PbSnSe2 [P4/nmm], (101) facet, 8.0 Å thick film by HSE -> EA 3.33 eV
SrCoAsO6 [P312], (11-20) surface, 9.7 Å film by HSE -> EA 5.99 eV
BeZn2Te3, (100) slab, thickness ≈ 8 Å, indexed as {110} in the underlying cubic cell, S substituted for the outermost Te by r²SCAN -> EA 3.77 eV
InMnF3 [Ama2], (010) surface, 13.5 Å film by HISS (remark: not the ground state) -> EA 2.26 eV
HgZn4S3Te2 [Cm], (010) facet, 6.1 Å thick film by optPBE-vdW -> EA 4.09 eV
Ga2NP [Pmc21], (110) facet, 9.1 Å thick film by r²SCAN -> EA 3.83 eV
BiInS3 [Pnma], (001) facet, 19.5 Å thick film by SG4 -> EA 4.09 eV
Cs2TlVSe4 [I-42m], (100) surface, 4.2 Å film by r²SCAN -> EA 3.33 eV
InAl3N4 [R3m], (11-20) facet, 4.8 Å thick film by MVS -> EA 3.60 eV
HfSnPtSe6, neutral Hf-on-Sn antisite defect (Hf_Sn) in a sheet, supercell of 36 atoms by rev-vdW-DF2 -> EA 5.02 eV
NaNiO2 [Pmmn], (010) facet, 9.0 Å thick film by optB88-vdW -> EA 3.86 eV
CaTiF6 [C2/m], (100) facet, 12.3 Å thick film by LAK -> EA 4.47 eV
vacancy-ordered double perovskite K2TiCl6, (111) facet, 22.5 Å thick film by GGA-PBEsol -> EA 4.61 eV
ZrTiS2Se2, isolated sheet by HSE03 -> EA 5.30 eV
Sc2S2Se [Immm], (100) facet, 7.4 Å thick film by r²SCAN -> EA 3.89 eV
KIrF6 [R-3m], (11-20) surface, 3.8 Å film by r2SCAN+SOC -> EA 6.66 eV
MgF2 [Pbcn], (010) surface, 8.3 Å film by GGA-PBEsol -> EA 2.17 eV
ZnSi2O5 [Cmcm], (001) facet, 14.6 Å thick film by HSE -> EA 3.59 eV
BiSb3Se4Te2 [Cm], isolated sheet, 3-layer-thick film by rVV10 (remark: doubtful) -> EA 5.05 eV
Ag2SeO4 [Fddd], (001) facet, 15.7 Å thick film by BLYP+D3(BJ) -> EA 5.14 eV
MgCd2Zn2S5 [Cm], (010) surface, 3.9 Å film by r²SCAN -> EA 3.35 eV
GaAlN2 [Cm], (010) facet, 4.7 Å thick film by rev-vdW-DF2 -> EA 4.01 eV
Sn2HfF8, neutral Sn vacancy (V_Sn) in a sheet, supercell of 33 atoms by r2SCAN+D3(BJ) -> EA 2.86 eV
BaMgF4 [Cmcm], (010) facet, 7.2 Å thick film by r²SCAN -> EA 1.07 eV
orthorhombic BiMnO3, (001) facet, 5.4 Å thick film by r2SCAN+rVV10 -> EA 3.84 eV
BiTe2 [C2/m], isolated sheet, 1L by r2SCAN+rVV10 -> EA 4.18 eV
AuSnInSe3 [Cmcm], (010) facet, 13.9 Å thick film by r²SCAN -> EA 3.98 eV
monoclinic Na3ScF6, (001) facet, 12.2 Å thick film by GGA-PBEsol -> EA 1.13 eV
IrBiTe [P213], (001) facet, 9.8 Å thick film by r²SCAN -> EA 4.58 eV
In2Al3P3As2 [Imm2], (010) facet, 8.1 Å thick film by HSE -> EA 4.00 eV
SbTeCl [P3m1], isolated sheet, 1L by HSE06+D3(BJ) (remark: doubtful) -> EA 5.02 eV
FrSnTe3 [P-1], (001) facet, 7.1 Å thick film by r²SCAN -> EA 3.18 eV